Simulation summary

Formula & Space group & Case & Functional & Remark & Result \\
\hline
gaseous CuCl(OH) & - & name: chloro(hydroxo)copper & B2GP-PLYP-D3(BJ)//ωB97X-D3(BJ) & not checked against measurements; a ground state's spin is unsure; an electronic state is unsure & IP_ad 11.15 eV \\
intermediate of the gas-phase reaction MoOF4 + Si(NH2)3 → MoF4 + Si(O)(NH2)3 & - & doublet, with both the old and the new bonds; second reactant: a molecular model of a K centre, which is a threefold Si with an unpaired electron; surface modeled: silicon nitride & ωB97M-V//ωB97X-D3(BJ) & not checked against measurements & relative enthalpy at 298 K (vs. separated reactants) -320.5 kJ mol⁻¹ \\
bare TiN(100) & - & HfCl4 adsorbed on a full inhibitor layer of aniline (bound by aniline → C6H6N* + ½ H2; 4.5 per nm²), less one molecule per cell,, 1.78 nm² cell, gas at 10 Pa & transition-state theory on rev-vdW-DF2//r2SCAN+rVV10 & not checked against measurements; with estimated vibrations & lg θ$_{eq}$ for molecular adsorption at 250 °C, with no reactions considered -8.8 \\
solid Sn(iPr-amd)2 & - & molecular solid, SG Pbca, 8 f.u./cell & r2SCAN+rVV10//rev-vdW-DF2 & the same calculation in rev-vdW-DF2 missed its lab check on differences between like compounds & static energy of sublimation ΔE$_{sub}$, phonons and molecular vibrations excluded 132.4 kJ mol⁻¹; latent heat of sublimation at 298 K 128.3 kJ mol⁻¹ \\
2H-MoS2 & P63/mmc & interstitial Al & r2SCAN+rVV10 with HSE06 band edges & a lower state may be missing & ZPL (e⁻ capture at q = +2) 1.01 eV; Franck-Condon shift d$_{FC}$ for capture of an electron by a center of charge +2 0.03 eV; 300 K emission peak width (FWHM) for capture of a CBM electron by the +2 charge state 0.09 eV \\
Si_Al at the Al$_{3}$Sc(111)//Ru(0001) CSL interface & - & interfacial solute density of one atom per 0.87 nm², 3:13 surface cells in coincidence at 16.1°, ruthenium layer strained by 2.7% and 2.7% & GGA-PBEsol & the same calculation in r2SCAN missed its lab check; an idealized interface, with no sites tried inside the Ru; the conductor would break within itself first & change in Griffith work of interfacial separation per solute atom (Rice-Wang, negative if embrittling), solute on the ruthenium fracture surface 0.20 eV \\
I transfer from adsorbed SiIOC(CH$_{3}$)(CHC(CH$_{3}$)(O)) to the Si-terminated (011) surface of MnP-type RhSi (lattice constants b < a < c) to form SiOC(CH$_{3}$)(CHC(CH$_{3}$)(O))* and I* & - & - & RPBE//rev-vdW-DF2 & not checked against measurements & energy of reaction with all species adsorbed separately 0.48 eV \\
Si2ON2 & Cmc21 & B on O's site & G₀W₀@r2SCAN + r2SCAN relaxation energies & the host's gap may be too narrow; not converged with the cell's size; not checked against measurements & donor level (+1/0) above E$_{v}$ 2.97 eV \\
amorphous phase of In-Ga-Zn-O with 2:1:2 cation stoichiometry & - & O vacancy holding one H (charge 0; as H on metal; the missing O was bonded to 2 In and 1 Ga; nearest metals Ga at 1.6 Å, In at 1.8 Å, In at 3.2 Å, Ga at 3.2 Å and Zn at 3.5 Å) & r²SCAN & not checked against measurements; a learned potential made the glass; this form is never the stable one in HSE06 & standard deviation of the full EPR spectrum due to In, Ga and H hyperfine splittings 558.1 mT; RMS field spread σ$_{B}$ of the whole In, Ga and H EPR hyperfine pattern about its center of gravity (largest single-nucleus contribution excluded) 9.5 mT; spin participation ratio (as a fraction of a cell of about 160 atoms) 0.034 \\
alpha-aluminum(III) oxide & - & C–N defect pair (CAl–NO), charge -1, spin 1/2, about C1 symmetry, nucleus: Al with 5 O at 1.76 to 2.08 Å and 1 N at 1.99 Å, 2.96 Å from the atom with the most spin & DD-PBE0 on HSE06 geometries & this charge is never the stable one & aluminum-27 nuclear quadrupole coupling eQV_zz/h -5.05 MHz; Voronoi spin population of the atom 0.021 electrons \\
β-trisilicon tetranitride & #176 & N vacancy defect (VN), charge -2, spin 1/2, on the N site with 3 Si at a mean 1.74 Å, about Cs symmetry, nucleus: Si with 3 N at 1.83 to 1.91 Å and 2 Si at 2.47 Å, with the most spin & HSE & the isotropic part lacks core polarization & Si-29 contact hyperfine constant -541 MHz; b(²⁹Si) (A∥ = a + 2b) -16.9 MHz \\
gaseous Ru(CO)(CNMe) & - & name: carbonyl(methyl isocyanide)ruthenium & r2SCAN-D4//ωB97X-D3(BJ) & not checked against measurements; a ground state's spin is unsure & vertical ionisation energy (VIE) 6.74 eV; IP_ad 6.55 eV; EA (vertical) 0.65 eV; EA (adiabatic) 1.12 eV \\
aqueous cleavage of the Si-O bond of SiF3-OSO2OH (a cluster model of SiO2 in sulfuric acid) by H3PO4 & - & with 3 extra explicit water molecules and 1 M etchant, via an associative route other than the lowest route identified & PBE0-D3(BJ)/SMD//B3LYP-D4 & this method missed its lab check & ΔG‡(25 °C, largest rise from reactants or any earlier minimum) 28.3 kJ mol⁻¹ \\
gaseous RuF2(CO)2 & - & name: dicarbonyldifluororuthenium & ωB97X-D3(BJ) & a ground state's spin is unsure & net atomic charge of ruthenium in the Hirshfeld scheme 0.63 e; Hirshfeld (stockholder) charge of each F atom -0.35 e; Hirshfeld fragment charge of each CO ligand 0.04 e \\
the reaction Sc(Cp)* → Sc* + (Cp)* on Sc/Si-terminated ScSi(010) (axes c < a < b) & - & - & rev-vdW-DF2 & this method puts whole depositions too far uphill; the program warned about an electronic state & energy of reaction with all species adsorbed separately 0.82 eV \\
dissociative ionization of gaseous C$_{4}$H$_{2}$ into CHCCC + H⁺ + 2 e⁻ by electron impact & - & parent molecule: butadiyne & B2GP-PLYP-D3(BJ)//ωB97X-D3(BJ) & this method's mean absolute error is over its lab check's limit & reaction threshold energy from thermochemistry at 0 K 19.27 eV \\
zinc-blende GaP & F-43m & Al on Ga's site & HSE & - & only stable charge state 0.00 e \\
rhodium aluminide (RhAl) & #221 & anti-site disordering, LRO parameter 0.91, ordered = 1, random = 0 & r2SCAN on PBEsol geometries & - & density of states at the Fermi level 0.32 states/(eV atom); energy per atom relative to the perfect crystal 0.123 eV/atom \\
stack of α-In2Se3-type Ga2Se3 (fourfold side down), α-In2Se3-type Ga2Se3 (fourfold side up) and α-In2Se3-type Ga2Se3 (fourfold side down) (bottom to top) in AbBcA BcAaB AbBcA stacking & - & stacking written from the bottom layer up, anion sites capitalized & LDA & not checked against measurements & a (fixed at the monolayer value) 3.736 angstrom; potential step ΔV (upper minus lower vacuum) -1210.0 mV; P_2D (out of plane, positive upward) -10.714 pC/m \\
parallel BN bilayer along the Ab Bc → Ab Ca sliding path & - & under -2% biaxial strain, stacking listed bottom to top, anions in uppercase & HSE06-D3(BJ) on r2SCAN+rVV10 geometries & not checked against measurements & shift in the vacuum electrostatic potential step, Δ(V$_{above}$ − V$_{below}$) -197.4 mV; switchable 2D sheet polarization (half the size of the change in dipole per area normal to the plane) 0.874 pC/m \\
a-SiO$_{2}$ (4.1 OH/nm²) & - & reaction O-H* + Ru(tmm)(CO)3 → O-Ru(CO)3(tmm·H)* (Ru(tmm)(CO)3 = tricarbonyl(trimethylenemethane)ruthenium) at a full inhibitor layer of CF3COOH (bound by CF3COOH + OH* → C2O2F3* + H2O; 3.4 per nm²), 1.45 nm² periodic slab, gas held at 10 Pa & transition-state theory on optB88-vdW//r2SCAN+rVV10 & not checked against measurements; a higher saddle may lie on the way; from a constrained structure, not a true saddle; one patch of a glass that a learned potential made; the product can fall back, so it assumes a further step that takes 1 s; the slab has a lower form; with estimated vibrations & log10 of the net turnover frequency in s⁻¹ at 150 °C, neglecting competing reactions -24.1; log10 of the net turnover frequency in s⁻¹ at 250 °C, neglecting competing reactions -22.2; log10 of the net turnover frequency in s⁻¹ at 350 °C, neglecting competing reactions -21.0 \\
gaseous TiH & - & name: titanium monohydride & binary-encounter-Bethe (BEB) theory on Hartree-Fock orbitals with an ωB97M-V threshold & not checked against measurements; Hartree-Fock's electronic state may differ from DFT's & electron-impact TICS at 8 eV 0.481 Å²; electron-impact TICS at 10 eV 1.10 Å²; electron-impact TICS at 12 eV 1.92 Å²; electron-impact TICS at 15 eV 3.03 Å²; electron-impact TICS at 20 eV 4.23 Å²; electron-impact TICS at 30 eV 5.25 Å² \\
a single Ni adatom on one layer of pseudomorphic Ni on Cu(111) & - & - & r2SCAN+rVV10 & this method missed its lab check on metal adatoms; the added element's arrangement is assumed & adsorption energy referenced to the isolated gas-phase atom (negative if bound) -3.703 eV \\
SiO$_{2}$/strained-Si$_{0.75}$Ge$_{0.25}$(001) (in-plane lattice constant of Si) & - & O atom (bonded to 1 Si at 1.53 Å; 0.0 Å from the defect's centre; 5.4 Å into the amorphous SiO2 from the interface) at an O dangling bond (backed by one Si) (charge -1; 5.5 Å into the amorphous SiO2 from the interface) in a stack & HSE06 ΔSCF & atoms' shifts narrowly missed their lab check; one small model of the interface; the alloy is an ordered stand-in & O 1s core-electron binding energy shift (ΔCEBE), zeroed at the interior average of the amorphous SiO$_{2}$ film without the defect -5.43 eV \\